YNiBi(110) (F4̄3m) deposited on Mg₂Si(110) (Fm3̄m) / r2SCAN+rVV10 / work of separation 1.85 J/m² / shortest distance across 2.30 Å / interface dipole 0.06 eV
MgF₂(101) (P4₂/mnm) deposited on GeS(100) (Pnma) / r2SCAN+rVV10 / work of separation 0.28 J/m² / shortest distance across 2.89 Å / interface dipole 0.08 eV
NiAl(110) deposited on Mo₂C(111) / r2SCAN+rVV10 / work of separation 2.85 J/m² / work of adhesion (at most twice the metal's surface energy) 2.85 J/m² / contact angle 65 degrees / spacing 1.80 Å
BaTe(100) (Fm3̄m) deposited on HfO₂(100) (Pca2₁) / r2SCAN+rVV10 / work of separation 0.86 J/m² / shortest distance across 2.80 Å / interface dipole -1.07 eV
Mg₂PN₃(100) (Cmc2₁) deposited on NiF₂(101) (P4₂/mnm) / r2SCAN+rVV10 / work of separation 2.21 J/m² / shortest distance across 1.90 Å / interface dipole -2.76 eV
Au(001) deposited on polar orthorhombic hafnia-structured ZrO₂(110) / r2SCAN+rVV10 (remark: this method failed a lab check: a work of adhesion's change between two substrates) / work of separation 1.07 J/m² / work of adhesion (at most twice the metal's surface energy) 1.07 J/m² / contact angle 103 degrees
Cmcm HfSi2(001) on P-3m1 La2O3(01-11) / r2SCAN+rVV10 (remark: this method failed a lab check: work of separation) / work of separation 1.47 J/m²
La₂O₃(0001) (P3̄m1) deposited on InF₃(0001) (R3̄c) / r2SCAN+rVV10 / work of separation 1.15 J/m² / shortest distance across 2.05 Å / interface dipole -0.73 eV
Ir(001) deposited on BaWO₄(001) / r2SCAN+rVV10 (remark: this method failed a lab check: a work of adhesion's change between two substrates) / work of separation 1.00 J/m² / work of adhesion (at most twice the metal's surface energy) 1.00 J/m² / contact angle 136 degrees
P-6m2 TaN(11-20) on P-3m1 ZrS2(0001) / r2SCAN+rVV10 (remark: this method failed a lab check: work of separation) / work of separation 1.56 J/m²
Rh(111) deposited on Ca-terminated CaSnO₃(010) / r2SCAN+rVV10 (remark: this method failed a lab check: a work of adhesion's change between two substrates) / work of separation 1.25 J/m² / work of adhesion (at most twice the metal's surface energy) 1.25 J/m² / contact angle 122 degrees
Sr(111) deposited on TaB(111) / r2SCAN+rVV10 / work of separation 2.08 J/m² / work of adhesion (at most twice the metal's surface energy) 0.86 J/m² / contact angle 0 degrees / spacing 2.45 Å